When Au4ZnHgGe2S8 in Pm is calculated with DFT-r2SCAN (remark: doubtful: the cell and its end members may not have kept one structure), the formation energy referenced to the Pmn21 phases of Au2HgGeS4 and Au2ZnGeS4 is 4.530 meV/atom.